| formula | space group | method | remark | alloy formation enthalpy from the Amm2 parent compounds Pb3TeO4Br2 and Sn3TeO4Br2 [meV/atom] |
|---|---|---|---|---|
| PbSn2TeO4Br2 | Amm2, No. 38 | HSE06 hybrid DFT | doubtful: the cell and its end members may not have kept one structure | 9.059 |